Calculated properties

rev-vdW-DF2 gives Al(CH<sub>3</sub>)<sub>3</sub> adsorbed on Rh(211) precovered with hexafluoroacetylacetonate at 1.7 per nm² (1.78 nm² cell, hfac: hexafluoroacetylacetonate) (remark: the layer rearranges into a higher form than its reference, and a lower one may exist; an adsorbed state may be short-lived; it may split as it lands; the layer has a lower arrangement that the search missed; the search may have missed a lower arrangement of the layer) a shortest bond from adsorbate Al to surface Rh of 2.51 Å, a shortest bond from adsorbate C to surface Rh of 2.16 Å and a longest Al-C bond length within the adsorbate of 2.30 Å.

HSE06 on r2SCAN geometries predicts that an O atom (neighbours Ga at 1.88 Å (which has 5 O), Ga at 1.91 Å (4 O), Ga at 2.00 Å (4 O); 2.5 Å from the defect) at interstitial H (charge -1; as H on metal; nearest metals Ga at 1.6 Å, Ga at 2.3 Å, Ga at 2.4 Å, Ga at 2.8 Å and Ga at 3.0 Å) in a-InGaO (In:Ga = 1:5) (remark: such values missed their lab check; a learned potential made the glass; usually not the lowest form at this charge) has a quadrupole coupling C_Q of ¹⁷O of 4.92 MHz and a field-gradient asymmetry η of 0.89.

DD-PBE0 on HSE06 geometries predicts that Ge on Al's site next to Mg on Al's site in wurtzite AlN [P63mc] (charge -1, spin 1/2, about C1 symmetry, nucleus: N with 3 Al at 1.86 to 1.88 Å and 1 Ge at 1.99 Å, 1.99 Å from the atom with the most spin) (remark: this charge is never the stable one) has an isotropic ¹⁴N hyperfine coupling a of 74.4 MHz, an axial ¹⁴N hyperfine coupling b (A∥ = a + 2b) of 6.57 MHz, a quadrupole coupling eQVzz/h of ¹⁴N of 1.25 MHz and a net spin on the atom (in its Voronoi cell) of 0.148 electrons.

HSE06 at r2SCAN's lattice predicts that C on B's site next to a vacancy of B in BN [F-43m] (charge -2, Cs symmetry, atom: the defect's C, with 4 N as neighbours) has a single-atom (Einstein) wavenumber (stiffest axis, with all other atoms held) of 1059 cm-1.

HSE06 hybrid DFT gives interstitial F in non-crystalline In-Zn oxide of metal ratio In:Zn = 2:1 (site where it relaxes to a fluoride ion in the -1 charge state, d(F–Zn) = 2.16 Å, d(F–In) = 2.25, 2.35 Å, E<sub>F</sub> = E<sub>C</sub>, μ_F = ½E(F<sub>2</sub>)) (remark: a learned potential made the glass; not checked against measurements; one site in one model; includes a lasting rearrangement of the glass) a formation energy (charge -1) of -2.96 eV.

r2SCAN+rVV10//rev-vdW-DF2 gives solid Cr(C7H5F3)(C7H5N) (C7H5F3 has SMILES FC(F)(F)c1ccccc1, C7H5N has SMILES N#Cc1ccccc1) (molecular solid, space group: P21/c, formula units per primitive cell: 4) (remark: the same calculation in rev-vdW-DF2 missed its lab check on differences between like compounds) a static sublimation energy (no vibrations) of 123.1 kJ/mol and a sublimation enthalpy at 298 K of 117.8 kJ/mol.

HSE06 on r2SCAN geometries predicts that a Ga atom (bonded to 4 O; 3.02 Å from the defect) at interstitial H (charge +1; as a hydroxyl; nearest metals Ga at 2.4 Å, Zn at 2.4 Å, Ga at 3.0 Å, Zn at 3.1 Å and Zn at 3.5 Å) in a-GaZnO (Ga:Zn = 1:1) (remark: such values missed their lab check; a learned potential made the glass; the sign means little, as η is near 1) has a quadrupole coupling C_Q of ⁷¹Ga of -12.6 MHz.

RPBE gives a single Nb adatom on bare CoSi2(111), ending in a Si-Co-Si trilayer (remark: the same calculation in r2SCAN+rVV10 missed its lab check on metal adatoms) an adsorption energy from the free atom (negative if bound) of -6.835 eV.

rev-vdW-DF2 on r2SCAN+rVV10 geometries gives the reaction Si-CH3 + HBr → Si-Br + CH4 of one molecule with one Si-CH3 bond in amorphous organosilicate dielectric (SiCOH) averaging 0.33 methyl groups per silicon atom (simulated as Si<sub>30</sub>C<sub>10</sub>O<sub>55</sub>H<sub>30</sub>) (a single typical 1.83 Å bond between the attacked Si (bound to 3 O, 1 C) and the leaving C (bound to 3 H, 1 Si, angles to the bond 110°, 110°, 112°)) (remark: not checked against measurements; the glass is a bond-switching model) an energy of the molecule beside the bond before it reacts (relative to the free gas and the empty glass) of 0.11 eV.

HSE06 on r2SCAN geometries gives a Zn atom (neighbours O at 1.89, 1.93, 1.96 and 2.06 Å; nearest metal Zn at 2.68 Å; 2.51 Å from the defect) at interstitial H (charge +1; as a hydroxyl; nearest metals Zn at 2.3 Å, Zn at 2.5 Å, Zn at 2.5 Å, Zn at 2.5 Å and In at 2.6 Å) in a-InZnO (In:Zn = 1:3) (remark: such values missed their lab check; a learned potential made the glass) a quadrupole coupling C_Q of ⁶⁷Zn of 30.4 MHz and a field-gradient asymmetry η of 0.61.

optB88-vdW on rev-vdW-DF2 geometries gives an ordered monolayer of the carboxylic acid C19H38O2 (R-COOH → RCOO* + H*, R = octadecyl, H* on a surface anion) on bare tetragonal SrTiO3(001), SrO-ended (4.95 molecules per nm², 3 per cell) (remark: this kind of calculation missed its lab check; such changes were mostly too negative) a change in work function on coating (the step in the vacuum level, with no band bending) of 2.05 eV.

r2SCAN meta-GGA predicts that an O atom (bonded to 4 Zn; 3.28 Å from the defect) at an O vacancy holding one H (charge -1; as H on metal; the missing O was bonded to 5 Zn; nearest metals Zn at 1.8 Å, Zn at 1.9 Å, Zn at 2.1 Å, Zn at 2.2 Å and Zn at 2.3 Å) in a-InZnO (In:Zn = 1:2) (remark: such values missed their lab check; a learned potential made the glass; it may ionize in a larger cell; metals trap two of the electrons, and in HSE06 such forms are almost never as stable as charge +1) has a quadrupole coupling C_Q of ¹⁷O of 2.76 MHz and a field-gradient asymmetry η of 0.66.

RPBE//r2SCAN+rVV10 predicts that the removal of one surface atom as Ir(g) on S/Ir(100) with 0.9 S atoms nm⁻² adsorbed on the originally clean surface (surface area of 1.18 nm² per cell) (remark: not checked against measurements; an upper bound) has a removal energy (at the easiest site found, with any ligands taken from the surface) of 7.05 eV.

r2SCAN meta-GGA predicts that grain boundary diffusion of S along the Σ5 (310)[001] symmetric tilt grain boundary in fcc Au (remark: this method missed its lab check) has an energy of the substitutional S above the most stable state of S there of 0.00 eV, an energy of the pair of substitutional S and a vacancy on Au sites above the most stable state of S there of 0.08 eV and an energy of the S interstitial or interstitialcy above the most stable state of S there of 0.45 eV.

ωB97M-V/SMD//B3LYP-D4 with 12 explicit outer waters and a learned potential's vibrations predicts that the aqueous conversion of [Sr(NO3)(OH)(H2O)6] (tricapped trigonal prismatic, singlet, ligand bound by 2 O) to [Sr(NO3)(OH)(H2O)5] (dodecahedral, singlet, ligand bound by 2 O) (balanced by liquid water; ligand, in any protonation state: nitrate) (remark: not checked against measurements; unsure by about 10 kJ/mol) has a standard Gibbs energy change at 25 °C of 8.0 kJ/mol.

r2SCAN ΔSCF gives O<sub>i</sub>-Ta<sub>Zr</sub> in monoclinic zirconia (charge -1, atom: Zr with 8 O at 2.05 to 2.40 Å, 2.3 Å from the defect) (remark: such values missed their lab check, which had only other elements) a core-level Zr 3d binding-energy shift (relative to the perfect crystal) of -0.23 eV, an initial-state part of the Zr 3d shift (relative to the perfect crystal) of -0.15 eV and a final-state (screening) part of the Zr 3d shift (relative to the perfect crystal) of -0.08 eV.

r2SCAN+rVV10 predicts that a single Pt adatom on Cu(100) under 3% of biaxial compression has an energy change on exchange with a surface atom of -0.538 eV.

r2SCAN meta-GGA gives Cd<sub>Ga</sub>-Cd<sub>Ga</sub> in wurtzite gallium nitride [P6<sub>3</sub>mc] (most stable geometry for each charge state) (remark: not checked against measurements) a lowest principal value of the elastic dipole (positive if it expands the crystal) (charge 0) of 17.5 eV, a middle principal value of the elastic dipole (positive if it expands the crystal) (charge 0) of 18.2 eV and a highest principal value of the elastic dipole (positive if it expands the crystal) (charge 0) of 24.0 eV.

r2SCAN meta-GGA predicts that a regular Si atom (as a self-trapping site) near the interface of amorphous SiO2 on amorphous InGaZnO4 (model 2) (5.5 Å deep in the a-SiO<sub>2</sub> layer measured from interface 1, bonded to 4 O) (remark: one site in one model; shallow levels aren't counted) has a stable charge across the gap of amorphous InGaZnO4 of 0.00 e.

HSE06 hybrid DFT predicts that F on S's site in free-standing monolayer MoS2 (2H) under 2% biaxial compression (remark: such sites, shapes and spins missed their lab check) has a net spin moment (charge +1) of 0.0 μB, a distance from the F atom to its nearest neighbour, Mo (charge +1) of 2.16 Å, a Bader charge of the F atom (charge +1) of -0.71 e, a net spin moment (charge 0) of 1 μB, a distance from the F atom to its nearest neighbour, Mo (charge 0) of 2.12 Å and a Bader charge of the F atom (charge 0) of -0.73 e.

ωB97X-D3(BJ) predicts that the gas-phase adduct of SnCl<sub>2</sub> with H<sub>2</sub>O<sub>2</sub> preceding protonolysis to Sn(OOH)Cl and HCl (spin-zero state) has a H-Cl distance (bond that the reaction forms) of 2.23 Å and a H-Cl Mayer bond order (bond that the reaction forms) of 0.10.

RPBE//r2SCAN+rVV10 gives the reaction O(g) → O(surface) on diamond(111), with one H on each top C atom, after adsorbing 2.3 O per nm² (surface area of 0.88 nm² per cell) (remark: r2SCAN+rVV10 missed its lab check on metals) a mean reaction energy (from zero up to this coverage) of -4.14 eV.

HSE06 at r2SCAN's lattice predicts that S<sub>P</sub>-Be<sub>In</sub> in zinc-blende indium phosphide (charge 0, C3v symmetry, local vibrational mode: the highest of 6, 2-fold degenerate) has a harmonic wavenumber (64-site cell, one k-point) of 485 cm-1.

r2SCAN meta-GGA gives Sn<sub>i</sub> diffusion in ditungsten carbide [P-31m] (remark: not checked against measurements; a lower, disordered structure isn't counted) a migration barrier (within the (001) plane) of 0.82 eV, a migration barrier (in all three dimensions) of 2.29 eV and a solution energy at the highest saddle (against bulk Sn) of 9.07 eV.